First-principles data

Ag$_2$GeAsSe$_4$ (P1, triclinic); r²SCAN; interband ε2 (0.5 eV): 27; interband ε2 (0.75 eV): 14; interband ε2 (1 eV): 9.0; interband ε2 (1.25 eV): 6.0; interband ε2 (1.5 eV): 4.7; interband ε2 (2 eV): 12
Y$_3$PdZn$_3$Ge$_2$ (P$\bar{6}$2m, hexagonal); r²SCAN; interband ε2 (0.5 eV): 14; interband ε2 (0.75 eV): 35; interband ε2 (1 eV): 24; interband ε2 (1.25 eV): 22; interband ε2 (1.5 eV): 17; interband ε2 (2 eV): 19
ordered Ba$_{0.5}$Sr$_{0.5}$In (Fm$\bar{3}$m, cubic); r²SCAN; interband ε2 (0.5 eV): 53; interband ε2 (0.75 eV): 21; interband ε2 (1 eV): 15; interband ε2 (1.25 eV): 17; interband ε2 (1.5 eV): 17; interband ε2 (2 eV): 15
Zr$_2$MnGe$_2$ (P4/mbm, tetragonal); r²SCAN; interband ε2 (0.5 eV): 44; interband ε2 (0.75 eV): 33; interband ε2 (1 eV): 25; interband ε2 (1.25 eV): 25; interband ε2 (1.5 eV): 23; interband ε2 (2 eV): 17
BaNbV2O8 (P-3m1); r2SCAN+U; interband ε2 (3 eV): 0.49; interband ε2 (5 eV): 5.6
ScNi$_6$Ge$_6$ (Immm, orthorhombic); r²SCAN; interband ε2 (0.5 eV): 69; interband ε2 (0.75 eV): 43; interband ε2 (1 eV): 31; interband ε2 (1.25 eV): 29; interband ε2 (1.5 eV): 20; interband ε2 (2 eV): 19
ZrSnSe2 (R-3m); r2SCAN+rVV10; interband ε2 (0.5 eV): 14; interband ε2 (0.75 eV): 17; interband ε2 (1 eV): 10; interband ε2 (1.25 eV): 12; interband ε2 (1.5 eV): 11; interband ε2 (2 eV): 13
Pd5InBi2 (I4/mmm); r²SCAN; interband ε2 (0.5 eV): 99; interband ε2 (0.75 eV): 56; interband ε2 (1 eV): 45; interband ε2 (1.25 eV): 30; interband ε2 (1.5 eV): 25; interband ε2 (2 eV): 22